DFT (PBEsol) predicts that HgBiP in P3m1 (on the lattice of HgSbP) has a mean nearest-neighbour distance of 2.741 Å and an average Bi-site bond length (3 nearest neighbors) of 2.739 Å.
DFT (PBEsol) predicts that Cd2Zn3Se5 in I-4m2 (remark: doubtful) has an average high-frequency dielectric constant of 7.751 and a static refractive index n(0) averaged over directions of 2.784.
PET-OMat-S+D3(BJ) (machine-learned potential) predicts that Mg3ZnS4 in P-43m has an E_f of -1.34 eV/atom.
DFT (PBEsol) predicts that Zn3Ga in I4/mmm (remark: without LO-TO splitting) has a maximum zone-center phonon frequency (no LO-TO splitting) of 174 cm^-1.